When Mg3Pt2Ag [Cmmm] is calculated with r²SCAN, the electrons per atom (filled shells, Pt 5d) is 9.4, the band centre from the Fermi level (filled shells, Pt 5d) is -3.34 eV, the electrons per atom (filled shells, Ag 4d) is 9.9 and the band centre from the Fermi level (filled shells, Ag 4d) is -5.55 eV.

When NaAuGeTe3 [P21/m] is calculated with r²SCAN+rVV10, the electrons per atom (filled shells, Au 5d) is 9.5, the band centre from the Fermi level (filled shells, Au 5d) is -5.11 eV, the electrons per atom (filled shells, Ge 4s) is 1.7, the band centre from the Fermi level (filled shells, Ge 4s) is -7.85 eV, the electrons per atom (filled shells, Ge 4p) is 2.3 and the electrons per atom (filled shells, Te 5s) is 1.8.

We ran r²SCAN+U+rVV10 on TlVCl3 [P63/mmc] and found that its electrons per atom (filled shells, Tl 6s) is 2.0, its band centre from the valence band top (filled shells, Tl 6s) is -4.72 eV, its electrons per atom (filled shells, Tl 6p) is 0.7, its electrons per atom (filled shells, V 3d) is 3.7, its band centre from the valence band top (filled shells, V 3d) is -1.04 eV and its electrons per atom (filled shells, Cl 3p) is 5.5.

We ran r²SCAN on Sc12IrIn3 [P4/mmm] and found that its electrons per atom (filled shells, In 5p) is 2.9 and its band centre from the Fermi level (filled shells, In 5p) is -1.88 eV.

We ran r²SCAN on Th2Cd3Pb3 [Pmmm] and found that its electrons per atom (filled shells, Pb 6s) is 1.6, its band centre from the Fermi level (filled shells, Pb 6s) is -8.77 eV, its electrons per atom (filled shells, Pb 6p) is 2.8 and its band centre from the Fermi level (filled shells, Pb 6p) is -2.51 eV.

When NaAg2AlF6 [R-3] is calculated with r²SCAN, the electrons per atom (filled shells, Ag 4d) is 10, the band centre from the valence band top (filled shells, Ag 4d) is -0.37 eV, the electrons per atom (filled shells, Al 3p) is 0.5, the band centre from the valence band top (filled shells, Al 3p) is -4.80 eV, the electrons per atom (filled shells, F 2p) is 5.7 and the band centre from the valence band top (filled shells, F 2p) is -3.57 eV.

We ran r²SCAN on CePaAsN2 [I4mm] and found that its electrons per atom (filled shells, Ce 5d) is 1.7, its band centre from the valence band top (filled shells, Ce 5d) is -3.35 eV, its electrons per atom (filled shells, Ce 4f) is 1.0, its band centre from the valence band top (filled shells, Ce 4f) is -1.67 eV, its electrons per atom (filled shells, Pa 6d) is 2.0 and its band centre from the valence band top (filled shells, Pa 6d) is -3.71 eV.

When HfTeSe [P21/m] is calculated with r²SCAN+rVV10, the electrons per atom (filled shells, Hf 5d) is 2.7, the electrons per atom (filled shells, Te 5s) is 1.8, the band centre from the Fermi level (filled shells, Te 5s) is -11.21 eV, the electrons per atom (filled shells, Te 5p) is 4.4, the band centre from the Fermi level (filled shells, Te 5p) is -2.69 eV and the electrons per atom (filled shells, Se 4p) is 4.5.

We ran r²SCAN on Zn3MnS4 [P-43m] and found that its electrons per atom (filled shells, Zn 3d) is 10, its band centre from the valence band top (filled shells, Zn 3d) is -6.48 eV, its electrons per atom (filled shells, Mn 3d) is 5.3, its band centre from the valence band top (filled shells, Mn 3d) is -2.38 eV, its electrons per atom (filled shells, S 3p) is 5.2 and its band centre from the valence band top (filled shells, S 3p) is -2.93 eV.

When AgNiInF6 [P-31c] is calculated with r²SCAN+U, the electrons per atom (filled shells, Ag 4d) is 10, the band centre from the valence band top (filled shells, Ag 4d) is -0.57 eV, the electrons per atom (filled shells, Ni 3d) is 8.1, the band centre from the valence band top (filled shells, Ni 3d) is -2.95 eV, the electrons per atom (filled shells, In 5s) is 0.4 and the band centre from the valence band top (filled shells, In 5s) is -6.70 eV.

We ran r²SCAN+rVV10 on NaCu3TiTe4 [P-43m] and found that its electrons per atom (filled shells, Te 5p) is 4.7 and its band centre from the valence band top (filled shells, Te 5p) is -2.89 eV.

We ran r²SCAN on Ti4Ni4Ge7 [I4/mmm] and found that its electrons per atom (filled shells, Ti 3d) is 3.0, its band centre from the Fermi level (filled shells, Ti 3d) is -1.98 eV, its electrons per atom (filled shells, Ni 3d) is 8.9, its band centre from the Fermi level (filled shells, Ni 3d) is -2.59 eV, its electrons per atom (filled shells, Ge 4s) is 1.4 and its band centre from the Fermi level (filled shells, Ge 4s) is -9.47 eV.